First-principles data

| Formula | Space group | Method | Result | experimental value |
|---|---|---|---|---|
| Ni3Ga2Ge | P-6m2 | r²SCAN | density 7.77 g/cm³; cohesive energy 4.29 eV/atom; states at Fermi level 0.498 per eV per atom | - |
| Tb4Ga2O9 | P21/c | r²SCAN | density 7.19 g/cm³; energy above competing phases 43 meV/atom | - |
| Na$_{3}$LaN | P4/mmm, tetragonal | r²SCAN | density 2.49 g/cm³; cohesive energy 2.95 eV/atom; states at Fermi level 0.321 per eV per atom | - |
| MgSe2 | Pnnm | r²SCAN | density 4.34 g/cm³; energy above competing phases 40 meV/atom; cohesive energy 3.21 eV/atom | - |
| In$_{4}$GaN$_{5}$ | Cmc2$_{1}$, orthorhombic | r²SCAN+rVV10 | density 6.85 g/cm³; energy above competing phases 15 meV/atom; cohesive energy 3.99 eV/atom | - |
| BaSiI | I4$_{1}$/a, tetragonal | r²SCAN | density 4.04 g/cm³; cohesive energy 3.88 eV/atom | - |
| GaSi$_{2}$Se | P3m1, trigonal | r²SCAN+rVV10 | density 3.80 g/cm³; energy above competing phases 4 meV/atom; cohesive energy 4.18 eV/atom | - |
| high-temperature BaSiO$_{3}$ | - | r²SCAN | density 4.41 g/cm³; energy above competing phases 15 meV/atom; cohesive energy 6.27 eV/atom | density 4.399 g/cm³ (orthorhombic, 298 K) |
| Ca$_{3}$N$_{2}$ | Pbca, orthorhombic | r²SCAN | density 2.78 g/cm³; energy above competing phases 25 meV/atom; cohesive energy 4.09 eV/atom | Ca3N2 (γ): density 2.63 g/cm³ (X-ray) |
| Ti$_{2}$V$_{2}$W$_{2}$Zn | I4/mmm, tetragonal | r²SCAN | density 9.96 g/cm³; energy above competing phases 42 meV/atom; cohesive energy 5.24 eV/atom; states at Fermi level 1.07 per eV per atom | - |
| Mo$_{2}$Si$_{5}$ | I4/mmm, tetragonal | PBEsol | density 5.91 g/cm³; energy above competing phases 188 meV/atom; states at Fermi level 0.31 per eV per atom | - |
| Y2BiTe | R-3m | r²SCAN | density 7.00 g/cm³; energy above competing phases 7 meV/atom; cohesive energy 4.55 eV/atom; states at Fermi level 0.41 per eV per atom | - |